Simulation summary

TM predicts that α-titanium (space group P6₃/mmc, no. 194) (-0.5% [11-20] uniaxial strain) has a D(E) averaged from about 0.2 eV below to about 0.2 eV above E_F of 1.030 states/eV per atom, an average Fermi velocity of 2.869 10⁵ m/s, a strain energy of 0.481 meV atom⁻¹ and a σ (uniaxial, tension positive) of -0.830 GPa.
rVV10 predicts that monoclinic PdAlF₆ (space group C2/m, no. 12) (remark: without LO-TO splitting) has a top zone-centre optical mode of 623 cm^-1.
DFT (r2SCAN) gives Sr4Mg2SbAs3 (space group Cm) an average distance d_avg from Sb to the 2 nearest atoms of 2.963 Å and an average distance d_avg from As to the 2 nearest atoms of 2.718 Å.
DFT (PBEsol) predicts that stannite-type Cu₂HgSnTe₄ (under biaxial strain of +1.5% in the (001) plane) has a lowest zone-centre optic mode frequency (negative when imaginary) of 36.40 cm^-1.
DFT (PBEsol) gives V3Ag (space group Cmmm) a volume of 13.9 Å^3/atom.
DFT (PBEsol) gives ZrTi3Ge2 (space group I4mm) a basal-plane ρλ of 10.28 10⁻¹⁶ Ω m², an out-of-plane (c-axis) ρλ product of 12.90 10⁻¹⁶ Ω m² and a ν_VRH of 0.300.
MACE-MPA-0 (machine-learned potential) predicts that monoclinic Au₂Ag₃ (space group C2/m, no. 12) has a lowest zone-centre optic mode frequency (negative when imaginary) of 69.95 cm^-1.
DFT (PBEsol) predicts that SnGe3 (space group R3m) (+1% biaxial strain in the (0001) plane, other dimensions held) has a D(E) averaged from about 0.2 eV below to about 0.2 eV above E_F of 0.075 states/eV per atom, a strain energy of 2.277 meV atom⁻¹ and a mean biaxial stress (tension positive) of 1.376 GPa.
MACE-MPA-0+D3(BJ) (machine-learned potential) gives monoclinic Ga₃AlNAs₃ (space group Pm, no. 6) (under biaxial strain of -0.5% in the (001) plane) (remark: without LO-TO splitting) a top zone-centre optical mode of 448 cm^-1.
DFT (PBEsol) predicts that monoclinic InCdBiBr₂Cl₄ (space group C2, no. 5) has a m_e* of 0.94 m_0.
DFT (r2SCAN) gives monoclinic GaAl₂N₂Sb (space group P2₁, no. 4) a polycrystalline shear wave velocity of 3.666 km s⁻¹ and a Debye temperature from elastic constants of 493.5 K.
RPA@r²SCAN gives tetragonal Pt₂AgAu₅ (space group I4/mmm, no. 139) an energy of mixing ΔE_mix (reference states: PtAg₃ and PtAu₃, both in space group Pm-3m) of -12.05 meV atom⁻¹.
MS0 gives tetragonal Y₂LuAlO (space group P4/mmm, no. 123) a D(E) averaged from about 0.2 eV below to about 0.2 eV above E_F of 0.602 states/eV per atom.
DFT (r2SCAN) gives tetragonal BeAg₂TiSe₄ (space group I-42m, no. 121) (lattice fixed to that of BeAg₂TiS₄) a lowest zone-centre optic mode frequency (negative when imaginary) of -35.90 cm^-1.
When NiO (Fm-3m) is measured, the ordered moment is 1.8 μB (for Ni, neutron diffraction). DFT (PBEsol) gives NiO (space group Cmcm) an ω_max(Γ) of the simulation cell of 456.7 cm^-1 and a largest on-site spin moment of 1.262 μB.
DFT (LDA) predicts that LaIn2SbTe6 (space group Pm) has a heat of formation of -0.50 eV per atom.